Simulation summary

We ran DFT-r2SCAN on Au3 Cu1 O6 (P1) and found that its bulk modulus B is 105 GPa.

When As1 K2 P1 (P2_12_12_1) is calculated with r2SCAN+rVV10, the pressure derivative of the average refractive index (dn/dP) is 0.91 10⁻³ per GPa, the maximum stress-optic coefficient is 88.23 per TPa, the largest longitudinal-mode acousto-optic figure of merit is 163.70 10⁻¹⁵ s³/kg and the maximum Brillouin figure of merit n⁷p²/(ρv) is 622 10⁻⁹ m² s/kg.

We ran DFT-r2SCAN on Nb2SeS (P-6m2) and found that its atomic volume is 17 Å³/atom.

When Ca2IrNbO6 (P21/c) is calculated with an independent-particle absorption spectrum (r2SCAN, shifted to HSE06's gap), the calculated absorption onset relative to the band gap is 0.17 eV, the birefringence value (Δn) at λ = 589 nm is 0.079 and the refractive index at 589 nm is 2.59.

We ran DFT-HSE06 on Cd2 Cu1 S4 Sb2 Se2 Tl1 (I-42m) (temperature: 300) and found that its relative weight of the four-phonon channel in the scattering of phonons that carry heat, from HSE06-based Boltzmann transport at room temperature is 24.5 % and its Λ_50 at room temperature (phonon BTE, HSE06) is 1.9 nm.

We ran DFT-r2SCAN on the (111) facet of C1 V2 (P4_2/mnm) and found that its surface energy σ is 3.0 J/m^2.

When O3 Tc1 Zn1 (Pca2_1) (temperature: 300) is calculated with DFT-r2SCAN, the four-phonon (4ph) share of scattering among the phonons responsible for heat transport at room temperature from the Peierls–Boltzmann equation in r2SCAN is 15.8 % and the κ-weighted median phonon MFP (r2SCAN, BTE, 300 K) is 34.7 nm.

When ScNbMoC3 (P3m1) is calculated with DFT-PBEsol, the G is 188 GPa and the elastic modulus is 460 GPa.

We ran DFT-r2SCAN on the (11-26) facet of Ge1 Si1 (R-3m) and found that its surface energy σ is 1.3 J/m^2.

When Cs1 Ga1 P1 Pr1 S2 (C2/m) is calculated with r2SCAN+rVV10 (remark: 4f levels left out), the calculated energy band gap is 1.6 eV.

We ran DD-r2SCANH with spin-orbit coupling on As1 Cs1 O8 Ti1 W1 (P3) and found that its calculated energy band gap is 6.2 eV.

We ran r2SCAN+rVV10 on the (111) facet of (C2H6)(CH4)(HCl)2(PBrF2) (P1) and found that its surface energy σ is 0.1 J/m^2.

We ran DFT-r2SCAN on the (110) facet of Mo1 Nb1 Si4 (P4/mmm) and found that its work function Φ is 4.0 eV.

When B1 O6 Sc3 (Cmc2_1) is calculated with r2SCAN+rVV10, the G is 89 GPa and the elastic modulus is 229 GPa.

We ran Ziman's formula (on r2SCAN's electron-phonon coupling, with PBEsol's spin-orbit correction) on Ge2 Nb1 Si8 W4 (I4/mmm) (spin-orbit: if heavy) and found that its phonon-limited TCR at room temperature (r2SCAN, including any SOC correction) is 0.396 % per K.

We ran HSE06+D3 on NaLiTe (P4/nmm) and found that its calculated energy band gap is 3.4 eV.